{"formula": "orthorhombic K3Cl2Br", "sg": "Immm", "xc": "PBE+D3", "remark": "doubtful: it includes the strain energy of another functional's geometry", "heat of formation [eV atom⁻¹]": -2.06}
{"formula": "trigonal SnP (tin monophosphide)", "sg": "P-3m1", "xc": "DFT (LDA)", "remark": "doubtful: it includes the strain energy of another functional's geometry", "heat of formation [eV atom⁻¹]": 0.01}
{"formula": "Sr2ZrPbO6", "sg": "P4/mbm", "xc": "DFT-PBE", "heat of formation [eV atom⁻¹]": -2.49}
{"formula": "rhombohedral Pb2CGe", "sg": "R3m", "xc": "MACE-MPA-0 (machine-learned potential)", "heat of formation [eV atom⁻¹]": 0.93}
{"formula": "tetragonal Sr2GaSbO6", "sg": "I4/m", "xc": "r²SCAN+D3(BJ)", "remark": "doubtful: it includes the strain energy of another functional's geometry", "heat of formation [eV atom⁻¹]": -2.54}
{"formula": "rhombohedral Al2InGaO6", "sg": "R3", "xc": "MS2", "remark": "doubtful: it includes the strain energy of another functional's geometry", "heat of formation [eV atom⁻¹]": -2.39}
{"formula": "cubic In4AsP3", "sg": "P-43m", "xc": "DFT-r2SCAN", "remark": "doubtful: it includes the strain energy of another functional's geometry", "heat of formation [eV atom⁻¹]": -0.37}
{"formula": "monoclinic Sn2GeW3O15", "sg": "Cm", "xc": "DFT-r2SCAN", "remark": "doubtful: it includes the strain energy of another functional's geometry", "heat of formation [eV atom⁻¹]": -1.94}